GGA-PBEsol run on 4H-Ge, shear strain of +4.5% between the [112̄0] and [11̄00] directions (remark: doubtful: the k-mesh, or the interpolation on it, may be too coarse) finished: reflectance (589 nm) = 48.70 %, index of refraction at 589 nm = 4.812 [expt.: unstrained Ge (diamond, Fd-3m): refractive index 4 (300 K)]
r²SCAN run on Mn4CoAl5 in P4/mmm, +1% biaxial strain in the (001) plane finished: reflectance (589 nm) = 47.92 %, index of refraction at 589 nm = 2.648, optical extinction coefficient at a wavelength of 589 nm = 2.651, index of refraction at 193 nm = 2.030, optical extinction coefficient at a wavelength of 193 nm = 2.350